Calculated properties

With HSE06 ΔSCF on r2SCAN+rVV10 geometries, we obtain for a C atom (in C2H5Cl3Mo; bonded to 2 H, C and Mo) of the adsorbed product of the step O-MoCl4* + BEt3 → O-MoEtCl3* + BEt2Cl (earlier: MoCl5 binds at O-H and loses Cl as HCl) on α-cristobalite SiO2(101) with 4.9 single silanols per nm² (coverage 0.61 per nm²) (remark: its lab check passed, but had no case like this; the product may have lower forms) a C 1s BE (vs. E_vac of the adsorbate-free surface, one-point calibration to experiment) of 290.05 eV.